low-cristobalite SiO₂ (101) facet terminated by single silanols at 4.9/nm², O atom (in C6H20HfN3O3Sn; bonded to H and Hf; one of 2 alike) of the adsorbed product of the step Hf-O-H* + Sn(NMe2)4 → Hf-O-Sn(NMe2)3* + HNMe2 (earlier: HfCl4 binds at O-H and loses Cl as HCl, then H2O replaces the grafted group's Cl with OH, releasing HCl (three times)), coverage = 0.61/nm2 by HSE06 ΔSCF on r2SCAN+rVV10 geometries (remark: its lab check passed, but had no case like this; the product may have lower forms) → oxygen 1s ionisation energy referred to the adsorbate-free surface's vacuum level after calibration against a single measured line 537.38 eV, O 1s core-level shift with respect to the substrate line -0.57 eV
Pt₂Al₃ [P3̄m1], N interstitial (Nᵢ) by RPBE (remark: not checked against measurements) → ΔEf relative to the most stable N site (Pt-rich limit set by E_f = 0 for a native defect) 0.00 eV, ΔEf relative to the most stable N site (Al-rich limit set by E_f = 0 for a native defect) 1.88 eV, formation energy relative to the most stable N site, at the midpoint of the chemical potential range 0.71 eV
oxygen vacancy in amorphous In–Ga–Zn–O (In:Ga:Zn = 10:1:1), model 2 (177 atoms/cell) by HSE06 (relaxed in HSE06) + transition-state theory with r2SCAN prefactors (remark: a learned potential made the glass; not checked against measurements) → diffusion activation energy of the defect (charge state +2, 100–400 °C) 1.37 eV, log10 of the diffusion pre-exponential factor D0 in cm²/s, charge state +2, 100 to 400 °C -1.7
reduced-density amorphous InGaZnO₄ (ρ = 5.24 g cm⁻³), O atom (bonded to 1 In, 1 Ga and 1 Zn; 3.40 Å from the defect) at an O vacancy (charge 0; the missing O was bonded to 2 Ga and 1 Zn; nearest metals Ga at 1.5 Å, Ga at 1.6 Å, Zn at 1.9 Å, Zn at 3.1 Å and Ga at 3.7 Å) by LAK on r2SCAN geometries (remark: such values missed their lab check; a learned potential made the glass) → ¹⁷O QCC (C_Q) 5.03 MHz